| Crystal | Space group | Method | DOS(E_F) [per eV per atom] |
|---|---|---|---|
| Zn₇Au₂ | P3̄m1 | r2SCAN meta-GGA | 0.20 |